First-principles data

## Y5Mo2O12 (C2/m)
DFT-PBE results
net magnetic moment: 0.00 μB/atom

## EuSO4 (I-42m)
DFT-r2SCAN results
volume: 14.2 Å³/atom

## RbTaOF4 (Immm)
r²SCAN+rVV10 results
density: 4.24 g/cm³
cohesive energy: 5.62 eV/atom

## tetragonal NaYbW2O8 (I-4)
DFT-r2SCAN results
volume: 12.3 Å³/atom

## Ca3SbP (Pm-3m)
DFT-HSE06 results
bulk modulus in HSE06: 41 GPa
shear modulus in HSE06: 30 GPa
Young's modulus in HSE06: 73 GPa

## Ca3YMg4 (Im-3m), without spin polarization
DFT-PBE results
volume: 30.0 Å³/atom

## EuIrSb (Pnma)
DFT-r2SCAN results
volume: 22.4 Å³/atom

## Sr2Co2O5 (Cc)
DFT-r2SCAN results
density: 5.17 g/cm³
cohesive energy: 5.13 eV/atom

## Na2MgSn (F-43m)
derived from the RPA on formation and cohesion (on PBEsol's orbitals) results
formation energy per Na atom by the RPA: -0.51 eV

## Ra7Rh2O11 (I4/mmm)
DFT-r2SCAN results
remark: the magnetic order is undecided
net magnetic moment: 0.00 μB/atom

## LiTaNi4 (F-43m), without spin polarization
DFT-r2SCAN results
formation energy: -0.15 eV/atom

## CoF2 (Pa-3)
spin-polarised G0W0@HSE06 (with PBE+U's spin-orbit coupling added) results
splitting of the conduction edge between the spins by G0W0 from HSE06 with spin-orbit coupling: 0.00 eV
band gap by G0W0 from HSE06 with spin-orbit coupling: 7.32 eV
margin from the conduction edge up to the lowest empty d level by G0W0 from HSE06 with spin-orbit coupling: 0.00 eV

## cubic K2SiF6 (Fm-3m)
PBE0 results
formation energy: -3.30 eV/atom
measured: formation enthalpy = -2956 kJ/mol (298 K)

## RhTe6Br3 (R-3)
DFT-PBE results
volume: 34.4 Å³/atom

## vacancy-ordered double perovskite Cs2TeBr6
an optimally tuned hybrid (PBE-based) results
tuned share of exact exchange at short range: 38.5 %
spread of the Wannier function that it's tuned on: 8.74 Å²

## Eu2HfO4Cl2 (I4/mmm)
DFT-r2SCAN results
density: 7.14 g/cm³
energy above competing phases: 75 meV/atom
cohesive energy: 5.86 eV/atom